Co2VSi3 in R3m, uniaxial strain ∥ [0001]: +0.5%; vdW-DF2; electronic DOS in a window of about ±0.2 eV centered on the Fermi energy: 0.461 states/eV per atom
NiCoCeAs2 in P4/nmm, -3.6% [110] uniaxial strain, lateral dimensions fixed; r²SCAN; electronic DOS in a window of about ±0.2 eV centered on the Fermi energy: 0.603 states/eV per atom; total energy per atom referenced to zero strain: 15.24 meV/atom; uniaxial tensile stress (negative in compression): -8.520 GPa
Cu5Ir in Cmmm; r²SCAN; electronic DOS in a window of about ±0.2 eV centered on the Fermi energy: 0.469 states/eV per atom
Al5AgNi2Co2 in P2/m, pressure: 6 GPa; LAK; electronic DOS in a window of about ±0.2 eV centered on the Fermi energy: 0.436 states/eV per atom
ordered HgSnS1.5Te0.5 in P4mm; r²SCAN; electronic DOS in a window of about ±0.2 eV centered on the Fermi energy: 0.305 states/eV per atom
NiPtFe4 in P6/mmm, (0001) biaxial strain, ε = +1%; LDA; electronic DOS in a window of about ±0.2 eV centered on the Fermi energy: 1.296 states/eV per atom; DOS spin polarization near EF: 34.85 %; maximum local spin moment: 1.886 μB
HfTi4W5 in P4/mmm; HSE06; electronic DOS in a window of about ±0.2 eV centered on the Fermi energy: 1.212 states/eV per atom; single-crystal elastic constant C11: 215.3 GPa; single-crystal elastic constant C12: 137.3 GPa; single-crystal elastic constant C13: 203.8 GPa; single-crystal elastic constant C33: 219.3 GPa; single-crystal elastic constant C44: 29.43 GPa
PtVSe3Te in Cm; OFR2; electronic DOS in a window of about ±0.2 eV centered on the Fermi energy: 0.224 states/eV per atom; DOS spin polarization near EF: 21.75 %; maximum local spin moment: 1.216 μB
AlZn5Ag2 in I4/mmm, initial space group I4/mmm; WC; electronic DOS in a window of about ±0.2 eV centered on the Fermi energy: 0.311 states/eV per atom
Al3CuIr3 in R3m, (10-10) biaxial strain, ε = -3.6%; PBEsol; electronic DOS in a window of about ±0.2 eV centered on the Fermi energy: 0.580 states/eV per atom; total energy per atom referenced to zero strain: 50.73 meV/atom; average in-plane stress (σxx + σyy)/2 (tensile > 0): -17.31 GPa
HfRh5 in Cmmm; LDA; electronic DOS in a window of about ±0.2 eV centered on the Fermi energy: 1.158 states/eV per atom
VS (vanadium monosulfide) in Pnma; PBEsol; electronic DOS in a window of about ±0.2 eV centered on the Fermi energy: 0.907 states/eV per atom
CdPb2NSb in P4/mmm; HSE06; electronic DOS in a window of about ±0.2 eV centered on the Fermi energy: 0.184 states/eV per atom
NiSiP2 in P-4m2; MS2; electronic DOS in a window of about ±0.2 eV centered on the Fermi energy: 0.393 states/eV per atom; mean carrier speed at the Fermi energy: 4.953 10⁵ m/s
NiPt3 in P4/mmm, uniaxial strain ∥ [001]: +0.8%; vdW-DF-C09; electronic DOS in a window of about ±0.2 eV centered on the Fermi energy: 1.628 states/eV per atom; mean carrier speed at the Fermi energy: 3.132 10⁵ m/s; DOS spin polarization near EF: -20.65 %; maximum local spin moment: 0.664 μB
MnRu2PtNi4 in P4/mmm, on the lattice of MnFe2PtNi4; PBEsol; electronic DOS in a window of about ±0.2 eV centered on the Fermi energy: 1.410 states/eV per atom; DOS spin polarization near EF: 14.38 %; maximum local spin moment: 2.280 μB; magnetocrystalline anisotropy energy E_MCA (positive favors an easy axis): 0.123 meV/atom; magnetocrystalline anisotropy energy density (positive for an easy axis): 1.726 MJ/m³; orbital moment of the most magnetic element: 0.034 μB
InMoTiC in P63mc; MVS; electronic DOS in a window of about ±0.2 eV centered on the Fermi energy: 0.385 states/eV per atom
AlLaO in P4/nmm; OFR2; electronic DOS in a window of about ±0.2 eV centered on the Fermi energy: 0.538 states/eV per atom
RhIrMoCo in Pmmm; LDA; electronic DOS in a window of about ±0.2 eV centered on the Fermi energy: 0.982 states/eV per atom; mean carrier speed at the Fermi energy: 3.250 10⁵ m/s
Pt4RuTa in F-43m; LAK (remark: doubtful); electronic DOS in a window of about ±0.2 eV centered on the Fermi energy: 0.610 states/eV per atom
SrPdSn2 in Cmcm; r²SCAN; electronic DOS in a window of about ±0.2 eV centered on the Fermi energy: 0.403 states/eV per atom
Co5USi3 in P4/mmm; rev-vdW-DF2; electronic DOS in a window of about ±0.2 eV centered on the Fermi energy: 1.578 states/eV per atom; DOS spin polarization near EF: 36.10 %; maximum local spin moment: 1.523 μB
HgSiSe in P3m1; PBEsol; electronic DOS in a window of about ±0.2 eV centered on the Fermi energy: 0.293 states/eV per atom; mean carrier speed at the Fermi energy: 8.396 10⁵ m/s; isotropic shear modulus μ (Hill approximation): 13.97 GPa; E_Hill: 38.10 GPa; single-crystal elastic constant C11: 76.87 GPa; single-crystal elastic constant C12: 25.17 GPa
TaMoCo5Cu in P4/mmm; LDA; electronic DOS in a window of about ±0.2 eV centered on the Fermi energy: 0.621 states/eV per atom; maximum local spin moment: 0.000 μB